Simulation summary

According to EAM (force field), Co<sub>3</sub>Pt<sub>2</sub>PdNi<sub>2</sub> [#47] (uniaxially strained by -1.2% along [001]) has an energy difference ΔE with respect to the unstrained lattice of 0.503 meV atom⁻¹ and a uniaxial stress σ (positive in tension) of -1.062 GPa.